DFT results

We ran r2SCAN+rVV10 on Pnma GeSe(100) on P-3m1 Pr2O3(0001), fit 2 and found that its work of separation is 0.531 J m⁻², its shortest interfacial contact distance is 1.94 Å and its interfacial dipole shift is 0.658 eV.

When the single-layer tin disulfide/bismuth (011̄2) interface is calculated with r2SCAN+rVV10 with HSE06 band edges (remark: this method failed a lab check: a barrier's change between two contacts, against spectra), the electron injection barrier is 0.229 eV and the hole injection barrier is 2.23 eV.

We ran r2SCAN+rVV10 on calcium (100) (Fm3̄m) on a magnesium germanium phosphide (110) (I4̄2d) substrate and found that its shortest interfacial contact distance is 2.80 Å and its interfacial dipole shift is -1.19 eV.

When Pnma MoO3(100) on R-3m NaInSe2(01-12) is calculated with r2SCAN+rVV10 with HSE06 band edges, the VBO (MoO₃ relative to NaInSe₂) is -3.07 eV and the CBO (MoO₃ relative to NaInSe₂) is -1.65 eV.

We ran HSE06+SOC on a gallium antimonide/In₀.₈₁₂₅Ga₀.₁₈₇₅As₀.₃₇₅Sb₀.₆₂₅ heterostructure, pseudomorphic on GaSb(001) (remark: a layer has next to no gap) and found that its CBO (In₀.₈₁₂₅Ga₀.₁₈₇₅As₀.₃₇₅Sb₀.₆₂₅ relative to GaSb) is -0.575 eV, its VBO (GaSb relative to In₀.₈₁₂₅Ga₀.₁₈₇₅As₀.₃₇₅Sb₀.₆₂₅) is 0.0211 eV, its calculated Eg(GaSb) is 0.589 eV and its calculated Eg(In₀.₈₁₂₅Ga₀.₁₈₇₅As₀.₃₇₅Sb₀.₆₂₅) is 0.0352 eV.

When tellurium dioxide (101) (P4₁2₁2) on a cadmium oxide (100) (Fm3̄m) substrate is calculated with r2SCAN+rVV10, the work of separation is 0.757 J m⁻², the shortest interfacial contact distance is 2.09 Å and the interfacial dipole shift is 0.574 eV.

When lanthanum (0001) (P6₃/mmc) on a boron arsenide (111)A (F4̄3m) substrate, coincidence cell 3 is calculated with r2SCAN+rVV10 with HSE06 band edges (remark: this method failed a lab check: a barrier's change between two metals on one substrate), the electron injection barrier is 0.977 eV and the hole injection barrier is 0.778 eV.

We ran r2SCAN+rVV10 on hexagonal CdTe and found that its shear modulus G is 13 GPa and its Young's modulus is 36 GPa. When CdTe (F-43m) is measured, the shear modulus is 14.2 GPa. When CdTe (cubic, F-43m) is measured, the Young's modulus is 36.52 GPa.

When AlInN₂ (100) (Pmc2₁) [wurtzite (11-20)] on a strontium titanate (100) (Pm3̄m) substrate is calculated with r2SCAN+rVV10, the work of separation is 2.96 J m⁻², the shortest interfacial contact distance is 1.88 Å and the interfacial dipole shift is 0.540 eV.

When the (0001) surface of Ti₃V₂Ge₃ (P6₃/mcm) is calculated with DFT-PBEsol, the γ_surf is 2.21 J m⁻².

We ran r2SCAN+rVV10 on thorium disulfide (100) (Pnma) on a gallium oxide (100) (C2/m) substrate and found that its work of separation is 0.318 J m⁻², its shortest interfacial contact distance is 2.61 Å and its interfacial dipole shift is -0.313 eV.

When R3m InSe(0001) on R-3m CdCl2(0001) is calculated with r2SCAN+rVV10, the work of separation is 0.232 J m⁻², the shortest interfacial contact distance is 3.78 Å and the interfacial dipole shift is 0.0498 eV.